Simulation summary

Compound & Symmetry & System & Method & Remark & Result & measured \\
\hline
SnNbAs & P4/nmm, tetragonal & - & HSE06 & doubtful: it includes the strain energy of another functional's geometry & formation energy -0.19 eV/atom & - \\
BiIn2Au2 & P-3m1, trigonal & - & r2SCAN & - & density of states within about 0.4 eV of the Fermi level 0.393 states/eV per atom & - \\
SnMgPbTe3 & P3m1, trigonal & - & r2SCAN & doubtful: it includes the strain energy of another functional's geometry & formation energy -0.55 eV/atom & - \\
TiTa & Pmma, orthorhombic & 2/2 superlattice & PBEsol & - & volume 17.3 Å³/atom & - \\
La4Pd4CuAg & Pmma & 2 + 2 superlattice & r2SCAN & - & formation energy -0.66 eV/atom & - \\
ZnAu2Ni & P4/mmm, tetragonal & - & PBEsol & - & formation energy -0.15 eV/atom & - \\
AlRe2V2W & Imm2, orthorhombic & 1/1 superlattice & r2SCAN & - & volume 14.8 Å³/atom & - \\
Nb2TaSiGe & Pmc2_1, orthorhombic & 4/4 superlattice & r2SCAN & - & mean distance from Ge to its 9 nearest neighbours 2.673 Å & - \\
La2VWN4 & Pmmm & 3 + 3 superlattice & HSE06 & - & density of states within about 0.4 eV of the Fermi level 0.274 states/eV per atom & - \\
TaTiW2 & P4/mmm & 1 + 1 superlattice & EAM (force field) & - & volume 16.7 Å³/atom & - \\
MoNbSe4 & P3m1, trigonal & 3/3 superlattice & rev-vdW-DF2 & - & volume 21.0 Å³/atom & - \\
TiCu4GeSe6 & Cm, monoclinic & - & HSE06 & - & calculated band gap 0.68 eV & - \\
SnHgSe & Cmme, orthorhombic & - & HSE06 & - & calculated band gap 0.00 eV & - \\
L12 Rh3Ti & - & - & r2SCAN+rVV10 & doubtful: it includes the strain energy of another functional's geometry & formation energy -0.68 eV/atom & - \\
PbSnTi6 & Pm-3, cubic & 1/1 superlattice & PBEsol & - & volume 17.6 Å³/atom & - \\
SnPb3O & Pm-3m, cubic & - & LDA & doubtful: it includes the strain energy of another functional's geometry & formation energy -0.36 eV/atom & - \\
Al2ZnLaGe & I4mm, tetragonal & - & revTPSS & - & density of states within about 0.4 eV of the Fermi level 0.447 states/eV per atom & - \\
Ba2CPNI2 & Cm & - & HSE06 & - & calculated band gap 3.59 eV & - \\
Mo2C & P-3m1 & - & r2SCAN & - & volume 12.5 Å³/atom & - \\
HgSnSe2 & - & free-standing 2D crystal, parallel-stacked bilayer, Se on top of Sn & EV93 & doubtful: so small a gap may close between the k-points & calculated band gap 0.02 eV & - \\
SnGeS4 & I-4, tetragonal & 1/1 superlattice & HLE17 & - & mean electron effective mass 0.66 m_e & - \\
BiIn2Ni2Co2Sb & Pm, monoclinic & 1/1 superlattice & r2SCAN & - & mean distance from Bi to its 6 nearest neighbours 2.644 Å; mean distance from Sb to its 6 nearest neighbours 2.578 Å & - \\
Ni2Nb & Immm, orthorhombic & - & TPSS & - & formation energy -0.24 eV/atom & - \\
Mo2IrCo & P4/mmm & - & r2SCAN+rVV10 & doubtful: it includes the strain energy of another functional's geometry & formation energy -0.08 eV/atom & - \\
Ta2NbW3 & R-3m & - & MVS & - & density of states within about 0.4 eV of the Fermi level 0.508 states/eV per atom & - \\
Na2SiO3 & Cmc2_1, orthorhombic & - & PBEsol & - & mean electron effective mass 0.47 m_e & - \\
Ca2PN3 & Cmc2_1, orthorhombic & - & HSE06+BSE & - & binding energy of the lowest direct exciton 0.570 eV; reflectance at 589 nm 14.30 %; refractive index at 589 nm 2.216 & - \\
GaAlN2 & P-4m2, tetragonal & 2/2 superlattice & PET-OMat-S (machine-learned potential) & - & volume 11.2 Å³/atom & - \\
SnO & Pmn2_1, orthorhombic & - & DD-r2SCANH & - & calculated band gap 2.40 eV & SnO (P4/nmm): band gap 0.7 eV (indirect, approximate) \\
Ta5VPd2 & P-4m2 & - & r2SCAN & - & volume 16.8 Å³/atom & - \\
GaAlTa2Nb2 & P-6m2, hexagonal & 1/1 superlattice & SevenNet-0 (machine-learned potential) & - & volume 17.3 Å³/atom & - \\
ZnPbSbF & P4/nmm, tetragonal & - & PBEsol & - & formation energy -0.81 eV/atom & - \\